Task: estimate the PBEsol on HSE06 geometries result for Al on Ga's site next to Zn on Ga's site in wurtzite GaN (P63mc) (charge 0, spin 1/2, about C1 symmetry, nucleus: Ga with 4 N at 1.93 to 1.96 Å, 1.95 Å from the atom with the most spin, the highest in isotropic coupling's size of 3 such).
Answer: quadrupole coupling eQVzz/h of ⁶⁹Ga 10.2 MHz and net spin on the atom (in its Voronoi cell) -0.001 electrons